First-principles data

At the r2SCAN meta-GGA level, LuScCoSi$_{2}$ [C2/m] shows a cell volume per atom of 16.7 Å³ per atom.
At the HSE06 hybrid DFT level, RhCoCuS4 [P4122] shows a theoretical band gap of 0.00 eV.
At the r2SCAN meta-GGA level, La6Ag2N [P21/c] shows a N 2p PDOS per atom integrated over occupied states of 3.9 and a normalized first moment of the occupied N 2p projected density of states about E$_{F}$ of -3.36 eV.
According to r2SCAN meta-GGA, Pd$_{2}$PtZn [P4/mmm] has a Pd 4d PDOS at E$_{F}$ (states/eV/Pd atom) of 0.37, a Pt 5d PDOS at E$_{F}$ (states/eV/Pt atom) of 0.88 and a Zn 3d PDOS at E$_{F}$ (states/eV/Zn atom) of 0.007.
According to r²SCAN+rVV10, TlAlSnTe$_{3}$ [Cmcm] has a V$_{zz}$ at the Tl nucleus of 3.61 ×10²¹ V/m², an EFG asymmetry parameter η at the Tl site of 0.66, a V$_{zz}$ at the Al nucleus of -1.78 ×10²¹ V/m², an EFG asymmetry parameter η at the Al site of 0.50, a magnitude of e²qQ/h at the Al site of 6.30 MHz and a highest zero-field quadrupole resonance frequency of the Al nuclei of 1.81 MHz.
According to r²SCAN+rVV10, Fr$_{2}$EuH$_{4}$ [I4/mmm] has an energy above hull (E$_{hull}$) of 46 meV atom⁻¹, a D$_{calc}$ of 5.64 g/cm^3 and an E$_{form}$ (SOC) of -0.390 eV atom⁻¹.
According to r²SCAN+rVV10, In$_{4}$BiTe$_{2}$ [C2/m] has a cell volume per atom of 32.6 Å³ per atom.
According to r²SCAN+SOC, Ba$_{3}$Bi$_{2}$ [P-3m1] has a r2SCAN band gap with spin-orbit coupling of 0.26 eV.
At the r2SCAN meta-GGA level, Sc$_{2}$Co$_{3}$Zn [P6$_{3}$/mmc] shows an ω$_{p}$ of 3.16 eV, an rms Fermi velocity ⟨v_F²⟩^(1/2) of 3.27 ×10⁵ m/s, a product of electrical resistivity ρ and carrier mean free path λ of 17.3 ×10⁻¹⁶ Ω m², a lowest free-carrier plasma energy of 2.86 eV, a largest principal plasma frequency of 3.71 eV and a ρλ product along the best axis of 13.2 ×10⁻¹⁶ Ω m².
According to r2SCAN meta-GGA, Sc$_{2}$NiCu [P4/mmm] has a bulk modulus B$_{0}$ of 106 GPa.
According to r2SCAN meta-GGA, Y2ScCSb [P4/mmm] has a resistivity × MFP, worst axis of 13.8 ×10⁻¹⁶ Ω m².
According to r2SCAN meta-GGA, FeCoAl$_{2}$ [P4/mmm] has a closest Co–Al contact distance of 2.48 Å and a closest Fe–Al contact distance of 2.48 Å.
At the r²SCAN shifted to the HSE06 gap level, LiCaMnH$_{8}$ [I-4] shows an E$_{onset}$ (direct absorption, α = 1/μm) of 4.05 eV, a theoretical absorption threshold measured from the band-gap energy of 0.43 eV, an E$_{onset}$ (direct absorption, α = 10/μm) of 5.88 eV, an α at 589 nm (direct transitions only) of 0.00 per μm and an ideal PCE at 0.5 μm absorber thickness (direct transitions only) of 0.0 %.
At the r²SCAN+U level, Fe3TiO6 [P1] shows an E$_{f}$ of -2.13 eV atom⁻¹.
At the r²SCAN+rVV10 level, Na$_{2}$PbCl$_{6}$ [R-3] shows a V$_{zz}$ at the Cl nucleus of 17.8 ×10²¹ V/m², an EFG asymmetry parameter η at the Cl site of 0.04, a magnitude of e²qQ/h at the Cl site of 35.2 MHz and a highest zero-field quadrupole resonance frequency of the Cl nuclei of 17.6 MHz.
According to r2SCAN meta-GGA, La$_{2}$ScAg [Imm2] has a ⟨q$_{Bader}$⟩(La) of 0.61 e, a ⟨q$_{Bader}$⟩(Sc) of 0.52 e and a ⟨q$_{Bader}$⟩(Ag) of -1.69 e.
According to r²SCAN+rVV10 shifted to the HSE06 gap, Sr$_{2}$GeS$_{4}$ [Pnma] has a n$_{a}$(589 nm) of 2.31, a refractive index at 589 nm for light polarized along b of 2.35 and a real part of the refractive index for E ∥ c at 589 nm of 2.28.
At the r2SCAN meta-GGA level, Mg$_{2}$Ti$_{2}$Ir$_{3}$ [R-3m] shows an interband ε$_{2}$ at 3 eV of 20 and an interband ε$_{2}$ at 5 eV of 10.
According to r2SCAN meta-GGA, Sc$_{3}$Mg$_{2}$Cu$_{3}$ [Immm] has a volume-normalized absorption cross section of a small nanosphere in water (400–700 nm) of 27 μm²/μm³ and a volume-normalized absorption cross section of a small nanosphere in water (700–1350 nm) of 6.1 μm²/μm³.
At the r2SCAN meta-GGA level, NiRhGa$_{2}$ [P4/mmm] shows a real part of the relative permittivity at 633 nm of 1.6 and an imaginary part of the dielectric function at 633 nm of 13.
According to r2SCAN meta-GGA, Mg$_{2}$In$_{3}$Ga$_{4}$ [C2/c] has a resistivity × MFP, worst axis of 16.7 ×10⁻¹⁶ Ω m².
At the r2SCAN meta-GGA level, Sr$_{2}$AgSn [Fm-3m] shows an interband ε$_{2}$ at 3 eV of 8.4 and an interband ε$_{2}$ at 5 eV of 4.3.
At the r2SCAN meta-GGA level, La$_{2}$Ru$_{3}$B$_{5}$ [C2] shows a lightness (L*) of 74, a CIE 1976 a* coordinate of 0.00, a b* (CIELAB color) of 2 and a CIELAB chroma of 2.
At the r2SCAN meta-GGA level, Sc$_{4}$SiSe$_{3}$ [P2/c] (remark: metallic, and in good metals electrons carry most of the heat) shows a K/G of 1.53, a longitudinal wave speed c$_{L}$ of 5.86 km s⁻¹, a transverse sound velocity of 3.46 km s⁻¹, a mean sound speed of 3.83 km s⁻¹, a θ$_{D}$ of 417 K and a minimum lattice thermal conductivity of 0.95 W/mK.